Simulation summary

[r2SCAN meta-GGA] orthorhombic CsBe4B3O9 (Pnma): bulk/shear modulus ratio = 1.57, longitudinal sound velocity vL = 6.95 km s⁻¹, transverse wave speed cT = 4.08 km s⁻¹, average elastic wave velocity vm = 4.52 km s⁻¹, Debye characteristic temperature = 611 K, minimum lattice thermal conductivity = 1.7 W m⁻¹ K⁻¹
[r²SCAN+rVV10] cubic ordered Mg0.25Cd0.75Te (P-43m): bulk/shear modulus ratio = 3.12, longitudinal sound velocity vL = 3.35 km s⁻¹, transverse wave speed cT = 1.59 km s⁻¹, average elastic wave velocity vm = 1.79 km s⁻¹, Debye characteristic temperature = 164 K, minimum lattice thermal conductivity = 0.34 W m⁻¹ K⁻¹
[r2SCAN meta-GGA] CoMn2Se4 (C2/m) (remark: metallic, and in good metals electrons carry most of the heat): bulk/shear modulus ratio = 2.40, longitudinal sound velocity vL = 4.32 km s⁻¹, transverse wave speed cT = 2.24 km s⁻¹, average elastic wave velocity vm = 2.50 km s⁻¹, Debye characteristic temperature = 280 K, minimum lattice thermal conductivity = 0.69 W m⁻¹ K⁻¹
[r2SCAN meta-GGA] Pb2TeO5 (C2/c): bulk/shear modulus ratio = 2.28, longitudinal sound velocity vL = 3.83 km s⁻¹, transverse wave speed cT = 2.01 km s⁻¹, average elastic wave velocity vm = 2.25 km s⁻¹, Debye characteristic temperature = 273 K, minimum lattice thermal conductivity = 0.72 W m⁻¹ K⁻¹
[r²SCAN+rVV10] C13H9ClO2 (P-1): bulk/shear modulus ratio = 2.77, longitudinal sound velocity vL = 3.40 km s⁻¹, transverse wave speed cT = 1.68 km s⁻¹, average elastic wave velocity vm = 1.88 km s⁻¹, Debye characteristic temperature = 259 K, minimum lattice thermal conductivity = 0.80 W m⁻¹ K⁻¹
[r2SCAN meta-GGA] hexagonal Zn6NbSc2 (P6/mmm) (remark: metallic, and in good metals electrons carry most of the heat): bulk/shear modulus ratio = 1.47, longitudinal sound velocity vL = 5.54 km s⁻¹, transverse wave speed cT = 3.31 km s⁻¹, average elastic wave velocity vm = 3.66 km s⁻¹, Debye characteristic temperature = 430 K, minimum lattice thermal conductivity = 1.1 W m⁻¹ K⁻¹
[r2SCAN meta-GGA] orthorhombic AuNa2P (Cmcm): bulk/shear modulus ratio = 2.11, longitudinal sound velocity vL = 3.31 km s⁻¹, transverse wave speed cT = 1.78 km s⁻¹, average elastic wave velocity vm = 1.99 km s⁻¹, Debye characteristic temperature = 214 K, minimum lattice thermal conductivity = 0.50 W m⁻¹ K⁻¹
[r2SCAN meta-GGA] monoclinic V3AgO8 (P21/m): bulk/shear modulus ratio = 2.10, longitudinal sound velocity vL = 4.80 km s⁻¹, transverse wave speed cT = 2.59 km s⁻¹, average elastic wave velocity vm = 2.89 km s⁻¹, Debye characteristic temperature = 371 K, minimum lattice thermal conductivity = 1.0 W m⁻¹ K⁻¹